Simulation summary

A (10-1) slab of manganese cobalt boride MnCo3B4 [#6] (NM calculation) was studied in r2SCAN meta-GGA, where its surface energy equals 3.34 J/m².
Within HSE06+D3, AgCuZnSiTe4 [#82] is found to have an energy of formation of -0.19 eV per atom.
The neutral point defect V(C) in hafnium aluminum carbide Hf3Al3C5 [#194] was studied in r2SCAN meta-GGA, where its change of the net moment by a vacancy equals 0.00 μB.
Within r2SCAN meta-GGA, K4OsO4 [C2/m] is found to have a bulk modulus of 34 GPa.
Ag24CoSb7O32 [#1] was studied in r2SCAN meta-GGA (remark: the magnetic order is undecided), where its net moment equals 0.03 μB per atom.
Within r2SCAN meta-GGA, the barium aluminum nitride Ba3Al2N4 [#52] is found to have a density of 5.44 g/cm³, an energy above competing phases of -48 meV/atom and a cohesive energy of 4.73 eV/atom. In experiments on Ba3Al2N4 (Pnna), the density is 5.457 g/cm³ (orthorhombic, single crystal, calculated from lattice parameters).
AgCuCdSiTe4 [#82] was studied in r²SCAN+rVV10, where its calculated band gap equals 0.65 eV.
the lithium nickel oxide Li13Ni9O22 [#2] was studied in r2SCAN meta-GGA (remark: the magnetic order is undecided), where its largest atomic moment equals 0.85 μB, its magnetisation equals 0.16 T, its size of the spin polarisation at Fermi level equals 100 % and its lead of parallel spins over the best other order equals 1 meV per magnetic atom.
Within DFT (PBEsol), the sodium boride NaB6 [#221] is found to have a calculated band gap of 0.00 eV.
Within DFT (PBEsol), Co in dilute solid solution in hafnium niobium carbide HfNbC [#31] is found to have a heat of solution of Co of 1.81 eV, a heat of solution of Co at saturation of 2.37 eV and a change of volume by one atom of Co of 7.1 Å³.
Within r2SCAN meta-GGA, a (20-21)-oriented intermetallic WRh3 surface [#194] is found to have a work function of 4.94 eV.
Within r2SCAN meta-GGA, Dy2Re2Si2B [#12] is found to have a density of 10.45 g/cm³ and a states at Fermi level of 0.48 per eV per atom.